Computed values

We ran r2SCAN on Ga₂Al₄AsPSb₄ [P3m1] and found that its theoretical energy gap is 0.47 eV.